Calculated properties

A surface Al atom (bonded to 4 O and F, and to O of the adsorbate; 1.7 Å below the adsorbate-free surface's top heavy atom) beside intact adsorbed acetic acid on non-crystalline Al2O3 carrying 7.2 fluorine atoms per nm² of surface (θ = 0.90 nm⁻²) was studied in r2SCAN ΔSCF on r2SCAN+rVV10 geometries (remark: its lab check passed, but had no case like this; one small patch, and a learned potential made the glass; the surface is metastable, as it has a lower form), where its binding energy offset of the aluminum 2p3/2 photoemission peak from the substrate's own peak equals 0.71 eV, its initial-state contribution to the Al 2p3/2 core-level shift relative to the substrate peak equals 0.55 eV and its final-state component of the Al 2p3/2 CLS (referenced to the substrate line) equals 0.16 eV.

A surface Al atom (bonded to 6 Ru and 3 Al, and to C and Ru of the adsorbate; level with the adsorbate-free surface's top heavy atom) beside intact adsorbed tricarbonyl(2,3-dimethylbutadiene)ruthenium on bare RuAl(110) (coverage 1.00 per nm²) was studied in RPBE ΔSCF on r2SCAN+rVV10 geometries (remark: its lab check passed, but had no case like this; at best metastable, as a reacted form is lower), where its binding energy offset of the aluminum 2p3/2 photoemission peak from the substrate's own peak equals 0.44 eV.

Within PBEsol ΔSCF on r2SCAN+rVV10 geometries, a surface Al atom (bonded to 6 Ni and 2 Al, and to N of the adsorbate; 0.4 Å above the adsorbate-free surface's top heavy atom; one of 2 alike) beside intact adsorbed Ti(NMe2)4 on bare NiAl(110) (coverage 1.08 per nm²) (remark: its lab check passed, but had no case like this) is found to have a binding energy offset of the aluminum 2p3/2 photoemission peak from the substrate's own peak of 0.18 eV.

Within r2SCAN ΔSCF on r2SCAN+rVV10 geometries, an Al atom (in C2H6AlO3; bonded to 2 C, and to 2 O of the surface) of the adsorbed product of the step O-AlMe2* + O3 → O-AlMe(CH2-OOOH)* (earlier: AlMe3 monomer binds at O-H and loses Me as CH4) on α-cristobalite SiO2(101) with 4.9 Q³ silanols/nm² (θ = 0.61 nm⁻²) (remark: not checked against measurements; the product may have lower forms) is found to have an Al 2p3/2 BE shift from Al bound to 3 C in gas-phase TMA of 0.13 eV, an initial-state part of the Al 2p3/2 shift (relative to Al bonded to 3 C in gaseous AlMe3) of 0.91 eV and a final-state (screening) part of the Al 2p3/2 shift (relative to Al bonded to 3 C in gaseous AlMe3) of -0.78 eV.

An Al atom (bonded to O and 2 C, and to N of the surface) of intact adsorbed AlMe2(OiPr) on AlN(0001), with NH2 on three in four of the top Al atoms and NH3 on the rest (coverage 1.00 per nm²) was studied in HSE06 ΔSCF on r2SCAN+rVV10 geometries (remark: not checked against measurements; the slab has an unscreened polarization field), where its Al 2p3/2 core-level shift relative to Al bonded to O and 2 C in gas-phase AlMe2(OiPr) equals -2.78 eV.

Within HSE06 ΔSCF on r2SCAN+rVV10 geometries, an Al atom (in C3H9AlNO; bonded to O and N, and to 3 N of the surface) of the adsorbed product of the step N-AlMe(OiPr)* + NH3 → N-Al(NH2)(OiPr)* + CH4 (earlier: AlMe2(OiPr) monomer binds at N-H and loses Me as CH4) on Si3N4(0001) (β phase, NH2: 6.0 nm⁻², NH: 6.0 nm⁻²) (θ = 0.67 nm⁻²) (remark: not checked against measurements; the product may have lower forms) is found to have an Al 2p3/2 core-level shift relative to Al bonded to O and 2 C in gas-phase AlMe2(OiPr) of -2.02 eV.